DFT results

r²SCAN+U run on Mn1 Na3 O6 Y2 (C2/m, No. 12) finished: magnetisation = 0.31 T
DFT-r2SCAN run on Cr2CoB2 (P4/mbm) finished: magnetisation = 1.21 T, spin polarisation at Fermi level = 47 %
DFT-r2SCAN run on Cu3 Ga2 Ti3 (Pmmm, No. 47) finished: magnetisation = 0.17 T, spin polarisation at Fermi level = 2 %
DFT-r2SCAN run on SrAgHg2F8 (I-4m2) finished: magnetisation = 0.067 T
DFT-r2SCAN run on Eu1 Ga1 O6 Te1 (P-31c, No. 163) finished: magnetisation = 0.61 T
DFT-r2SCAN run on Nb2 Ru3 Sc1 (P4/mmm, No. 123) finished: magnetisation = 0.029 T, spin polarisation at Fermi level = 32 %
DFT-r2SCAN run on PbMn4S8 (R-3m) finished: magnetisation = 0.57 T, spin polarisation at Fermi level = 100 %
DFT-r2SCAN run on Ni9S8 (Fm-3m) finished: magnetisation = 0.22 T, spin polarisation at Fermi level = 51 %